Calculated properties

formula	space group	system	method	remark	result
Ga₃Al₃As₃Bi₂Sb	Cm	(010) surface, 6.4 Å thick film	DFT-LDA	doubtful: it includes the strain energy of another functional's geometry	surface formation energy 0.66 J/m^2
Sc₂InAl₃N₆	P3m1	-	MACE-MPA-0 (machine-learned potential)	-	cell volume per atom 12.7 Å³ per atom
NbSiC₂	R3m	(112̄0) surface, 9.6 Å thick film	DFT (PBE)	doubtful: it includes the strain energy of another functional's geometry	surface formation energy 1.64 J/m^2
SnSeTe	-	arsenic incorporated on the selenium sublattice in a sheet, 25% As-doped	PW91	-	density of electronic states g(E) within roughly 0.4 eV on either side of the Fermi level 0.383 states/eV per atom
TaS2	-	sheet	HSE06 hybrid DFT	doubtful: this k-mesh is coarse for a metal	work function 6.02 eV
CdZnO2	P3m1	(11-20) surface, 10.1 Å film	rev-vdW-DF2	-	electron affinity χ 5.26 eV
Al₂PAs	R3m	(112̄0) surface, 9.9 Å thick film	PBE+D3	-	electron affinity χ 4.58 eV
TiRuO₄	P4̄2₁m	neutral titanium-on-ruthenium antisite, supercell of 24 atoms	DFT (PBE)	-	average outward breathing displacement of the defect's nearest neighbours -0.018 angstrom; max. displacement of host atoms 0.096 angstrom
Sn₂Si₃C₄Ge	P3m1	(112̄0) surface, 5.2 Å thick film	r2SCAN meta-GGA	-	work function 4.81 eV
Li4Sr3PbN4	I-42m	-	DFT (PBE)	-	cell volume per atom 18.0 Å³ per atom
TiMo₃CN	Imm2	(100) surface, 6.4 Å thick film	DFT (PBE)	-	work function 4.00 eV
CrB₄	Immm	(110) surface, 4.9 Å thick film	MACE-MPA-0 (machine-learned potential)	-	surface formation energy 2.22 J/m^2
MoCrSiGe	P2₁	-	DFT (PBE)	-	ΔH_f -0.15 eV/atom
NbCo₃	P6₃/mmc	(0001) surface, 6.2 Å thick film	PET-OMat-S (machine-learned potential)	-	surface formation energy 2.37 J/m^2
CuAg₃O₂	R3̄m	-	DFT (PBE)	-	calculated density 6.738 g cm⁻³; nearest-neighbor distance averaged over all atoms 1.967 angstrom; unit-cell parameter a 6.987 angstrom; lattice parameter c 7.330 angstrom; mean separation ⟨d⟩ between copper and its 2 closest neighbors 1.825 angstrom; mean separation ⟨d⟩ between silver and its 2 closest neighbors 2.109 angstrom
InB₅N₆	Cm	carbon incorporated on the nitrogen sublattice (site 4 of 4), 16.7% C-doped	PBE+D2	-	net spin magnetization integrated over the cell 1 μB; highest spin magnetic moment among all atomic sites 0.275 μB
W3MoSi8	Pmmm	-	DFT (PBE)	-	unit-cell parameter a 3.231 angstrom; cell length b 6.456 angstrom; lattice parameter c 7.876 angstrom
TaAl₁₂	Im3̄	(001) surface, 11.5 Å thick film	r2SCAN meta-GGA	-	density of electronic states g(E) within roughly 0.2 eV on either side of the Fermi level 0.381 states/eV per atom
NiCuAl₂	P4/mmm	(110) surface, 10.2 Å thick film	DFT-LDA	-	density of electronic states g(E) within roughly 0.2 eV on either side of the Fermi level 0.333 states/eV per atom
γ′-Co₃Al	-	-	RPBE	-	magnetization M 0.95 μB per atom
CdMnCl4	C2/m	sheet, 2 layers	DFT-LDA	-	IP 6.48 eV
Zr₃GeO₈	P2/m	-	WC	-	CBM effective mass 0.57 mₑ
Ge₃Si	P1̄	neutral germanium interstitial, 32-atom supercell, Ge-rich conditions	MACE-MPA-0 (machine-learned potential)	-	E_f 2.84 eV
CuPt-ordered InGaAs2	R3m	(11-20) surface, 6.3 Å film	PBE+D3	-	electron affinity χ 4.54 eV